With DFT (r2SCAN), we obtain for interstitial N at the coincidence interface of Si-terminated NiSi2(111) with O-terminated α-quartz SiO2(0001) (one solute atom per 0.88 nm², matched at 7:4 surface cells, rotated by 19.1°, SiO2 strained by 2.4% and 2.4%) (remark: not checked against measurements; an idealized interface, with no sites tried inside the SiO2; the partner has distorted) a segregation energy from an interstitial site in bulk NiSi2 (negative if bound) (most stable site) of -2.70 eV.